Computed values

cinnabar CdTe (P3121, trigonal), [11-20]–[1-100] shear strain: +4.5%; B3PW91 (remark: doubtful); calculated band gap Eg 1.23 eV; vs expt.: unstrained CdTe (cubic, F-43m): band gap = 1.44 eV (direct)
SnGe3SSe3 (I4mm, tetragonal); TM; median of the energy distribution of optical transitions 1.856 eV
TiPt2S2Se4 (Cm, monoclinic); HSE06+D3; calculated band gap Eg 1.05 eV
BaTi2O5 (Pnma, orthorhombic), [010] axis strained uniaxially by +1.6%; r2SCAN; longest Ba bond length in the first coordination shell 3.087 Å; average transverse strain -0.645 %
PtZn8 (I4/mmm, tetragonal); HSE06; calculated band gap Eg 0.00 eV
PbHfS3 (R-3, rhombohedral), [11-20]–[0001] shear strain: +0.75%; rMS-RPBEl; calculated lowest direct bandgap 1.914 eV
Fe2PdNi6 (C2/m); HISS; total magnetic moment per atom 1.30 Bohr magnetons per atom
LaTiNO2 (I212121, orthorhombic), (001) plane strained biaxially by +3%, remaining dimensions unchanged; r2SCAN; me* 1.08 m0
tetragonal Heusler Rh2CoSb; PBEsol; calculated band gap Eg 0.00 eV
MoPdNi2Ge2 (P4mm, tetragonal), [110]–[001] shear strain: +1.8%; revTPSS; calculated band gap Eg 0.00 eV
Au4Ag4Si (I4/mmm, tetragonal); HSE06 (remark: doubtful: it relaxed to a cell whose proportions differ from the given one's by over 8%); enthalpy of formation 0.04 eV per atom
HfZrTa4Mo2C6 (Pm, monoclinic), ε_biax = +0.75% in the (010) plane; HSE12s; DOS within ~0.4 eV of EF 0.185 states/eV per atom
BaCuPS4 (I-4, tetragonal); TASK; me* 1.75 m0
HfAg4Zn (F-43m, cubic); HSE06; calculated band gap Eg 0.00 eV
W3VS6Se2 (P3m1, trigonal), 4 GPa; r2SCAN+D3(BJ); relative change in volume ΔV/V0 -6.377 %
Ba3LaAg4 (P4/mmm, tetragonal); PET-OMat-S (machine-learned potential); lowest ω_opt(Γ) (< 0 if imaginary) 22.53 cm⁻¹
Cs4BeAsP (R3m); HSE06; me* 0.32 m0
Ti4PbC2Se (P-6m2, hexagonal); PBEsol+DMFT; largest long-lived d-shell local moment in the paramagnetic state 0.091 μ_B; largest instantaneous d-electron local moment 1.574 μ_B; quasiparticle mass renormalization 1.126
C8H9NSe (P-1, triclinic), 1.5 GPa; rVV10; lowest ω_opt(Γ) (< 0 if imaginary) 55.59 cm⁻¹
CaReSb2 (P4/nmm, tetragonal), with the lattice vectors of CaMnSb2; PBEsol+SOC; DOS within ~0.2 eV of EF 0.675 states/eV per atom
Al2Sn2O7 (C2/c, monoclinic); SevenNet-l3i5 (machine-learned potential) (remark: without LO-TO splitting); highest optical phonon frequency at Γ 809 cm⁻¹
Y5AuIn4 (P4/mmm, tetragonal); r2SCAN; average volume per atom 25.8 Å3/atom
Co2Ag3Ir3 (Amm2, orthorhombic); SCAN+rVV10 (remark: doubtful: it includes the strain energy of another functional's geometry); enthalpy of formation 0.35 eV per atom
CoPtPdSi3 (P4mm, tetragonal), 20 GPa; PET-OMat-S (machine-learned potential); average volume per atom 12.0 Å3/atom